Calculated properties

GeSi2O6 (space group C222), -0.5% uniaxial strain along [100]; rigid-ion Morse (force field); ΔE vs. the undeformed cell 0.140 meV atom⁻¹; σ (uniaxial, tension positive) -0.599 GPa
tetragonal Br<sub>6</sub>CdCs<sub>2</sub>Pb (space group P4/mmm), (100) biaxial strain, ε = +3%; LDA; ΔE vs. the undeformed cell 13.25 meV atom⁻¹; direction-averaged in-plane stress σ<sub>ip</sub> (positive for tension) 1.847 GPa